tellurantimony (Sb<sub>2</sub>Te<sub>3</sub>), Ag atom occupying a Sb lattice site (Ag<sub>Sb</sub>), in the growth that favours it most, with chemical potentials relative to the elements of -0.12 eV for Ag and -0.33 eV for Sb by r²SCAN+rVV10 with HSE06 band edges (remark: an unsure finite-size correction; not checked against measurements) => formation energy with Fermi level at valence band top (charge -2) 0.15 eV, formation energy with Fermi level in mid gap -0.29 eV
OH⁻-induced splitting of the Mo–N bond in the oxidized molybdenum nitride surface model MoO<sub>2</sub>(OH)-NHMoO<sub>2</sub>OH under aqueous conditions, 3 further explicit waters, etchant at 1 mol/L, hydrolysis by PBE0-D3(BJ)/SMD//B3LYP-D4 (remark: this method missed its lab check; the metal has fewer neighbors than in many solids, so may react far more easily than its film; the metal may hold too few waters; ωB97M-V's barriers on metals are below measured ones; forms with a further bridge, which can be much lower, were left out) => Gibbs energy barrier at 25 °C (largest rise from the reactants or any minimum reached first) 5.2 kJ/mol, log10 of the Eyring rate per bond in s⁻¹ (25 °C, 1 mol/L of etchant) 11.9